Simulation summary

amorphous Al2O3 with 7.2 OH per nm², surface Al atom (bonded to 5 O, and to O of the adsorbate; 1.9 Å below the adsorbate-free surface's top heavy atom) beside intact adsorbed Hf(OEt)4, coverage 0.45 per nm²
functional: PBEsol ΔSCF on r2SCAN+rVV10 geometries
remark: its lab check passed, but had no case like this; one small patch, and a learned potential made the glass; the surface is metastable, as it has a lower form; its calibration, in a metal, may not carry over; a bond of the surface opens
Al 2p3/2 binding energy (referenced to the vacuum level of the adsorbate-free surface, calibrated to one measured line): 79.09 eV

AlN(0001) with a 3:4 ratio of adsorbed F to top-layer Al, surface Al atom (bonded to 3 N and F; 1.8 Å below the adsorbate-free surface's top heavy atom; one of 2 alike) beside intact adsorbed H2S, coverage 1.00 per nm²
functional: r2SCAN ΔSCF on r2SCAN+rVV10 geometries
remark: its lab check passed, but had no case like this; the slab has an unscreened polarization field; the slab's own field lowers the top's lines by roughly 0.55 eV against the substrate's; its calibration, in a metal, may not carry over; a bond of the surface opens
Al 2p3/2 binding energy (referenced to the vacuum level of the adsorbate-free surface, calibrated to one measured line): 80.94 eV